Computed values

compound, symmetry, case, functional, remark, isotropic ¹⁷⁷Hf hyperfine coupling a [MHz], axial ¹⁷⁷Hf hyperfine coupling b (A∥ = a + 2b) [MHz]
monoclinic HfO2, P21/c, "Mg_Hf–Ta_Hf pair, charge -2, spin 1/2, about C1 symmetry, nucleus: Hf with 7 O at 2.05 to 2.24 Å, 3.43 Å from the atom with the most spin", DFT-HSE06, hardly checked against measurements for such a metal; the isotropic part lacks core polarization, 20.1, -0.34